We ran r2SCAN molecular dynamics on the recoil ejection of O from the surface of uncovered amorphous InGaZnO4 surface (T = 0 K, cell area A = 1.16 nm², E_recoil = 7.416 eV, outward and ⊥ surface, O bound to 2 substrate Ga atoms, height −0.38 Å relative to the topmost atom, single trajectory) (remark: a learned potential made the glass) and found that its force pulling the O back (at 5.94 fs) is 5.24 eV/Å, its force pulling the O back (at 13.4 fs) is 4.97 eV/Å, its force pulling the O back (at 23.64 fs) is 1.34 eV/Å, its force pulling the O back (at 33.7 fs) is 0.87 eV/Å, its force pulling the O back (at 49.91 fs) is 0.43 eV/Å and its force pulling the O back (at 65.3 fs) is 0.18 eV/Å. We ran r2SCAN molecular dynamics on the recoil ejection of O from the surface of rearranged form of fluorinated β-Ga2O3(010), with terminal F and bridging F (T = 0 K, cell area A = 1.37 nm², E_recoil = 9.664 eV, outward and ⊥ surface, O bound to 3 substrate Ga atoms, height −1.75 Å relative to the topmost atom, single trajectory) and found that its force pulling the O back (at 74.83 fs) is 0.24 eV/Å and its force pulling the O back (at 95.83 fs) is 0.04 eV/Å.